Relaxed structures from a DFT study of HCHO adsorbed on Mo(110) precovered with 1.1 PhMe per nm²

They can include metastable forms and reference structures, such as a clean host or a free molecule. Learned potentials proposed many of the starting structures, and made any amorphous part.

A slab (C15H18Mo100O), relaxed in rev-vdW-DF2 with the first 50 atoms held:
134
Lattice="13.6343 0 0 -4.5448 12.8545 0 0 0 25" pbc="T T F"
Mo 0 0 6
Mo 2.727 0 6
Mo 5.454 0 6
Mo 8.181 0 6
Mo 10.907 0 6
Mo -0.909 2.571 6
Mo 1.818 2.571 6
Mo 4.545 2.571 6
Mo 7.272 2.571 6
Mo 9.998 2.571 6
Mo -1.818 5.142 6
Mo 0.909 5.142 6
Mo 3.636 5.142 6
Mo 6.363 5.142 6
Mo 9.089 5.142 6
Mo -2.727 7.713 6
Mo 0 7.713 6
Mo 2.727 7.713 6
Mo 5.454 7.713 6
Mo 8.181 7.713 6
Mo -3.636 10.284 6
Mo -0.909 10.284 6
Mo 1.818 10.284 6
Mo 4.545 10.284 6
Mo 7.272 10.284 6
Mo 0.909 1.286 8.226
Mo 3.636 1.286 8.226
Mo 6.363 1.286 8.226
Mo 9.089 1.286 8.226
Mo 11.816 1.286 8.226
Mo 0 3.856 8.226
Mo 2.727 3.856 8.226
Mo 5.454 3.856 8.226
Mo 8.181 3.856 8.226
Mo 10.907 3.856 8.226
Mo -0.909 6.427 8.226
Mo 1.818 6.427 8.226
Mo 4.545 6.427 8.226
Mo 7.272 6.427 8.226
Mo 9.999 6.427 8.226
Mo -1.818 8.998 8.226
Mo 0.909 8.998 8.226
Mo 3.636 8.998 8.226
Mo 6.363 8.998 8.226
Mo 9.089 8.998 8.226
Mo -2.727 11.569 8.226
Mo 0 11.569 8.226
Mo 2.727 11.569 8.226
Mo 5.454 11.569 8.226
Mo 8.181 11.569 8.226
Mo 12.722 2.57 10.439
Mo 0.902 5.146 10.437
Mo 6.364 5.118 10.426
Mo 2.727 7.722 10.433
Mo -3.62 10.316 10.416
Mo 6.358 12.844 10.449
Mo 0.908 12.85 10.449
Mo 2.71 0.016 10.46
Mo 8.179 -0.001 10.471
Mo 13.61 0.007 10.454
Mo 1.81 2.592 10.46
Mo 4.551 2.56 10.453
Mo 7.276 2.567 10.452
Mo 10.005 2.569 10.472
Mo 3.621 5.137 10.469
Mo 9.081 5.145 10.452
Mo 11.813 5.144 10.484
Mo 0.002 7.69 10.454
Mo 5.46 7.713 10.482
Mo 8.173 7.709 10.463
Mo 10.891 7.716 10.458
Mo -0.882 10.271 10.456
Mo 1.84 10.28 10.45
Mo 4.566 10.29 10.453
Mo 7.282 10.279 10.485
Mo 3.672 1.268 12.591
Mo 6.365 1.284 12.61
Mo 9.077 1.279 12.586
Mo 2.745 3.798 12.581
Mo 5.466 3.842 12.586
Mo 8.174 3.856 12.602
Mo 10.839 3.91 12.614
Mo 4.552 6.346 12.568
Mo 7.255 6.399 12.649
Mo -0.961 6.482 12.587
Mo -1.821 9.015 12.581
Mo 9.167 9.039 12.604
Mo -2.71 11.568 12.565
Mo -0.002 11.59 12.584
Mo 2.709 11.573 12.585
Mo 5.466 11.565 12.581
Mo 8.196 11.571 12.582
Mo 0.929 1.259 12.738
Mo 11.823 1.309 12.686
Mo 0 3.845 12.656
Mo 1.817 6.448 12.662
Mo 9.943 6.462 12.673
Mo 0.889 9.009 12.748
Mo 3.639 8.991 12.676
Mo 6.349 8.988 12.664
O 7.164 7.699 14.283
C 8.604 7.694 14.357
C 12.073 3.07 14.612
C 3.364 7.152 14.611
H 8.941 8.753 14.658
C 13.098 0.827 14.833
C 0.901 2.851 14.79
C -0.261 3.7 14.834
C 2.054 6.557 14.844
C 0.91 7.432 14.787
C 2.392 9.424 14.839
C 0.812 1.392 14.916
C 11.916 1.644 14.868
H 11.192 3.698 14.879
H 4.228 6.506 14.879
C 3.556 8.581 14.854
C 1.03 8.889 14.92
H 1.856 3.283 15.126
H -0.055 7.019 15.119
H 8.948 7.058 15.189
H 2.514 10.455 15.196
H 8.456 12.643 15.175
H 11.009 1.267 15.344
H -0.208 4.673 15.327
H 1.976 5.585 15.335
H 4.469 8.928 15.342
H 2.855 1.043 15.56
H -1 9.276 15.58
H 0.06 10.703 15.609
H -2.722 12.452 15.595
C 1.835 0.684 15.777
C 0.029 9.616 15.79
H 1.628 0.859 16.851
H 0.241 9.438 16.862

A slab (C15H18Mo100O), relaxed in rev-vdW-DF2 with the first 50 atoms held:
134
Lattice="13.6343 0 0 -4.5448 12.8545 0 0 0 25" pbc="T T F"
Mo 0 0 6
Mo 2.727 0 6
Mo 5.454 0 6
Mo 8.181 0 6
Mo 10.907 0 6
Mo -0.909 2.571 6
Mo 1.818 2.571 6
Mo 4.545 2.571 6
Mo 7.272 2.571 6
Mo 9.998 2.571 6
Mo -1.818 5.142 6
Mo 0.909 5.142 6
Mo 3.636 5.142 6
Mo 6.363 5.142 6
Mo 9.089 5.142 6
Mo -2.727 7.713 6
Mo 0 7.713 6
Mo 2.727 7.713 6
Mo 5.454 7.713 6
Mo 8.181 7.713 6
Mo -3.636 10.284 6
Mo -0.909 10.284 6
Mo 1.818 10.284 6
Mo 4.545 10.284 6
Mo 7.272 10.284 6
Mo 0.909 1.286 8.226
Mo 3.636 1.286 8.226
Mo 6.363 1.286 8.226
Mo 9.089 1.286 8.226
Mo 11.816 1.286 8.226
Mo 0 3.856 8.226
Mo 2.727 3.856 8.226
Mo 5.454 3.856 8.226
Mo 8.181 3.856 8.226
Mo 10.907 3.856 8.226
Mo -0.909 6.427 8.226
Mo 1.818 6.427 8.226
Mo 4.545 6.427 8.226
Mo 7.272 6.427 8.226
Mo 9.999 6.427 8.226
Mo -1.818 8.998 8.226
Mo 0.909 8.998 8.226
Mo 3.636 8.998 8.226
Mo 6.363 8.998 8.226
Mo 9.089 8.998 8.226
Mo -2.727 11.569 8.226
Mo 0 11.569 8.226
Mo 2.727 11.569 8.226
Mo 5.454 11.569 8.226
Mo 8.181 11.569 8.226
Mo -1.804 5.135 10.439
Mo 6.393 5.151 10.429
Mo 0.013 7.718 10.447
Mo 2.724 7.694 10.448
Mo -0.908 10.274 10.449
Mo 4.542 10.284 10.443
Mo 9.997 10.271 10.449
Mo -1.839 12.832 10.416
Mo 5.447 0.013 10.451
Mo 8.186 0.002 10.478
Mo 10.919 0.009 10.454
Mo 1.807 2.581 10.488
Mo 4.546 2.576 10.456
Mo 7.275 2.576 10.463
Mo 9.993 2.561 10.451
Mo 12.712 2.566 10.457
Mo 0.916 5.146 10.463
Mo 3.659 5.13 10.481
Mo 9.111 5.138 10.457
Mo -2.715 7.698 10.46
Mo 5.438 7.719 10.462
Mo 8.166 7.728 10.456
Mo 1.828 10.28 10.467
Mo 7.263 10.301 10.46
Mo -4.542 12.844 10.466
Mo 0.93 1.248 12.585
Mo 3.621 1.199 12.587
Mo 9.073 1.312 12.583
Mo 11.833 1.276 12.572
Mo 8.174 3.845 12.591
Mo 1.848 6.404 12.576
Mo 7.293 6.393 12.565
Mo 4.586 6.453 12.568
Mo 9.964 6.452 12.606
Mo -1.823 9 12.587
Mo 0.902 9.003 12.577
Mo 9.124 8.983 12.592
Mo 0.002 11.546 12.59
Mo 8.206 11.545 12.592
Mo -2.723 11.551 12.589
Mo 2.651 11.633 12.614
Mo 6.31 1.31 12.665
Mo 2.78 3.88 12.671
Mo 5.497 3.871 12.651
Mo 10.939 3.864 12.673
Mo -0.898 6.409 12.677
Mo 3.638 9.004 12.678
Mo 6.408 8.986 12.735
Mo 5.445 11.561 12.688
Mo 0.052 3.819 12.753
O 4.267 3.486 14.287
C 4.728 2.121 14.351
C 11.146 5.597 14.624
C 3.883 10.802 14.569
H 3.835 1.462 14.652
C 12.18 3.355 14.808
C -0.028 5.386 14.832
C 6.322 10.593 14.838
H 2.992 11.427 14.83
C -0.109 3.927 14.932
C 10.993 4.167 14.856
C -1.193 6.227 14.86
H 10.261 6.219 14.889
C 4.878 8.558 14.892
C 6.201 9.146 14.927
C 3.707 9.376 14.863
C 5.169 11.46 14.864
H 12.086 2.313 15.144
H 5.444 1.989 15.181
H 0.919 5.828 15.172
H 4.783 7.521 15.235
H 7.275 11.021 15.18
H 10.086 3.779 15.323
H -1.141 7.212 15.328
H 2.786 9.024 15.332
H 8.967 0.583 15.366
H 7.014 8.58 15.387
H 10.719 0.353 15.639
H 0.9 2.125 15.59
H 1.915 3.584 15.643
C 5.191 12.716 15.701
C 0.893 3.207 15.805
H 4.988 12.481 16.764
H 0.641 3.342 16.875

A slab (C15H18Mo100O), relaxed in rev-vdW-DF2 with the first 50 atoms held:
134
Lattice="13.6343 0 0 -4.5448 12.8545 0 0 0 25" pbc="T T F"
Mo 0 0 6
Mo 2.727 0 6
Mo 5.454 0 6
Mo 8.181 0 6
Mo 10.907 0 6
Mo -0.909 2.571 6
Mo 1.818 2.571 6
Mo 4.545 2.571 6
Mo 7.272 2.571 6
Mo 9.998 2.571 6
Mo -1.818 5.142 6
Mo 0.909 5.142 6
Mo 3.636 5.142 6
Mo 6.363 5.142 6
Mo 9.089 5.142 6
Mo -2.727 7.713 6
Mo 0 7.713 6
Mo 2.727 7.713 6
Mo 5.454 7.713 6
Mo 8.181 7.713 6
Mo -3.636 10.284 6
Mo -0.909 10.284 6
Mo 1.818 10.284 6
Mo 4.545 10.284 6
Mo 7.272 10.284 6
Mo 0.909 1.286 8.226
Mo 3.636 1.286 8.226
Mo 6.363 1.286 8.226
Mo 9.089 1.286 8.226
Mo 11.816 1.286 8.226
Mo 0 3.856 8.226
Mo 2.727 3.856 8.226
Mo 5.454 3.856 8.226
Mo 8.181 3.856 8.226
Mo 10.907 3.856 8.226
Mo -0.909 6.427 8.226
Mo 1.818 6.427 8.226
Mo 4.545 6.427 8.226
Mo 7.272 6.427 8.226
Mo 9.999 6.427 8.226
Mo -1.818 8.998 8.226
Mo 0.909 8.998 8.226
Mo 3.636 8.998 8.226
Mo 6.363 8.998 8.226
Mo 9.089 8.998 8.226
Mo -2.727 11.569 8.226
Mo 0 11.569 8.226
Mo 2.727 11.569 8.226
Mo 5.454 11.569 8.226
Mo 8.181 11.569 8.226
Mo 5.458 0.005 10.449
Mo 12.721 2.573 10.435
Mo 0.905 5.145 10.44
Mo 6.361 5.114 10.431
Mo 2.735 7.726 10.441
Mo -3.62 10.309 10.413
Mo -0.904 10.281 10.45
Mo 6.357 12.852 10.439
Mo -0.006 0.014 10.474
Mo 2.737 0.001 10.451
Mo 1.793 2.57 10.458
Mo 4.526 2.583 10.461
Mo 7.293 2.55 10.458
Mo 10.019 2.573 10.458
Mo 9.082 5.141 10.457
Mo 11.809 5.136 10.484
Mo 3.623 5.159 10.455
Mo 0.001 7.705 10.467
Mo 5.471 7.702 10.486
Mo 8.176 7.712 10.462
Mo 10.89 7.714 10.451
Mo 1.814 10.287 10.47
Mo 4.551 10.272 10.453
Mo 7.267 10.286 10.486
Mo 3.646 12.832 10.453
Mo 0.952 1.272 12.579
Mo 3.666 1.265 12.592
Mo 6.344 1.282 12.583
Mo 5.475 3.852 12.566
Mo 8.158 3.878 12.587
Mo 10.847 3.877 12.587
Mo 4.521 6.38 12.564
Mo -0.995 6.473 12.615
Mo -1.793 9.008 12.595
Mo 0.901 9.007 12.592
Mo 3.646 8.989 12.568
Mo 9.158 9.043 12.593
Mo 8.235 11.55 12.596
Mo -2.712 11.581 12.585
Mo -0.001 11.571 12.609
Mo 2.714 11.583 12.586
Mo 9.065 1.291 12.744
Mo 11.796 1.288 12.662
Mo 2.748 3.827 12.741
Mo 0.017 3.867 12.663
Mo 1.8 6.423 12.676
Mo 7.27 6.396 12.654
Mo 9.954 6.465 12.67
Mo 6.325 8.953 12.669
Mo 5.469 11.575 12.691
O 7.184 7.683 14.291
C 8.624 7.688 14.35
C 0.219 5.598 14.608
H 8.96 8.75 14.641
C 7.051 12.401 14.618
C 11.746 0.982 14.842
C 10.551 1.785 14.797
C 1.262 3.36 14.805
C 0.068 4.164 14.841
C 2.678 5.401 14.824
C 4.591 12.597 14.834
C 9.208 1.204 14.917
C 2.603 3.94 14.919
H -0.672 6.216 14.871
C 1.507 6.233 14.858
C 5.762 11.765 14.872
H 7.941 11.789 14.886
H 1.18 2.318 15.146
H 10.631 2.829 15.136
H 3.621 5.847 15.168
H 8.983 7.06 15.184
H 3.648 12.152 15.18
H 12.639 1.363 15.341
H -0.829 3.786 15.336
H 1.552 7.216 15.33
H 5.718 10.785 15.352
H 7.173 1.541 15.59
H 3.627 2.143 15.577
H 8.181 3.005 15.563
H 4.641 3.603 15.585
C 8.191 1.922 15.776
C 3.623 3.227 15.779
H 8.42 1.784 16.851
H 3.399 3.377 16.853

A slab (C15H18Mo100O), relaxed in rev-vdW-DF2 with the first 50 atoms held:
134
Lattice="13.6343 0 0 -4.5448 12.8545 0 0 0 25" pbc="T T F"
Mo 0 0 6
Mo 2.727 0 6
Mo 5.454 0 6
Mo 8.181 0 6
Mo 10.907 0 6
Mo -0.909 2.571 6
Mo 1.818 2.571 6
Mo 4.545 2.571 6
Mo 7.272 2.571 6
Mo 9.998 2.571 6
Mo -1.818 5.142 6
Mo 0.909 5.142 6
Mo 3.636 5.142 6
Mo 6.363 5.142 6
Mo 9.089 5.142 6
Mo -2.727 7.713 6
Mo 0 7.713 6
Mo 2.727 7.713 6
Mo 5.454 7.713 6
Mo 8.181 7.713 6
Mo -3.636 10.284 6
Mo -0.909 10.284 6
Mo 1.818 10.284 6
Mo 4.545 10.284 6
Mo 7.272 10.284 6
Mo 0.909 1.286 8.226
Mo 3.636 1.286 8.226
Mo 6.363 1.286 8.226
Mo 9.089 1.286 8.226
Mo 11.816 1.286 8.226
Mo 0 3.856 8.226
Mo 2.727 3.856 8.226
Mo 5.454 3.856 8.226
Mo 8.181 3.856 8.226
Mo 10.907 3.856 8.226
Mo -0.909 6.427 8.226
Mo 1.818 6.427 8.226
Mo 4.545 6.427 8.226
Mo 7.272 6.427 8.226
Mo 9.999 6.427 8.226
Mo -1.818 8.998 8.226
Mo 0.909 8.998 8.226
Mo 3.636 8.998 8.226
Mo 6.363 8.998 8.226
Mo 9.089 8.998 8.226
Mo -2.727 11.569 8.226
Mo 0 11.569 8.226
Mo 2.727 11.569 8.226
Mo 5.454 11.569 8.226
Mo 8.181 11.569 8.226
Mo 2.728 0.006 10.449
Mo 7.279 2.57 10.441
Mo 3.637 5.141 10.437
Mo 9.103 5.138 10.443
Mo -0.008 7.73 10.443
Mo 8.179 7.713 10.449
Mo -3.635 10.283 10.444
Mo 4.547 10.287 10.444
Mo -4.525 12.842 10.446
Mo 8.166 0.001 10.454
Mo 10.905 0.011 10.468
Mo 1.798 2.582 10.466
Mo 4.551 2.561 10.47
Mo 9.983 2.582 10.454
Mo 12.715 2.568 10.45
Mo -1.796 5.124 10.466
Mo 0.912 5.146 10.455
Mo 6.376 5.14 10.469
Mo 2.724 7.706 10.46
Mo 5.452 7.716 10.458
Mo 10.901 7.719 10.461
Mo -0.913 10.298 10.47
Mo 1.833 10.274 10.457
Mo 7.288 10.274 10.457
Mo 0.909 12.84 10.451
Mo 11.849 1.255 12.532
Mo 9.994 6.389 12.541
Mo 0.045 11.571 12.549
Mo 0.915 1.303 12.559
Mo 3.632 1.287 12.579
Mo 2.73 3.868 12.59
Mo 5.396 3.889 12.61
Mo 10.899 3.912 12.642
Mo -0.918 6.414 12.611
Mo 1.858 6.417 12.577
Mo 4.544 6.419 12.599
Mo 7.261 6.43 12.578
Mo 0.932 8.993 12.583
Mo 3.637 8.989 12.613
Mo 6.316 8.994 12.566
Mo 2.758 11.546 12.596
Mo 5.455 11.533 12.573
Mo 6.375 1.295 12.683
Mo 9.109 1.25 12.736
Mo 8.195 3.833 12.683
Mo -0.001 3.851 12.744
Mo -1.798 8.979 12.652
Mo 9.087 8.992 12.73
Mo -2.711 11.585 12.71
Mo 8.168 11.555 12.651
O 12.239 3.819 14.377
C -0.65 5 14.524
C 6.527 2.985 14.582
H -1.304 5.92 14.669
C 7.565 0.765 14.828
H 5.634 3.604 14.846
C -3.03 8.993 14.758
C -2.192 10.19 14.783
C 8.577 10.402 14.775
C 9.412 11.6 14.781
C 8.882 1.377 14.931
C 6.354 1.551 14.864
C 8.979 2.821 14.922
C 7.809 3.638 14.87
C 9.166 9.086 14.942
C -2.795 11.487 14.934
H -2.576 8.066 15.125
H -1.163 10.081 15.137
H 7.552 10.507 15.146
H 8.959 12.534 15.128
H 2.944 12.575 15.161
H 4.237 1.569 15.338
H 9.912 3.264 15.281
H 7.818 4.628 15.329
H 0.08 4.937 15.344
H 9.688 0.804 15.395
H -2.24 12.289 15.42
H 8.855 7.054 15.606
H 7.383 8.056 15.611
H 0.5 12.846 15.589
C 5.172 1.082 15.675
C 8.467 8.067 15.807
H 5.306 1.331 16.746
H 8.624 8.29 16.879
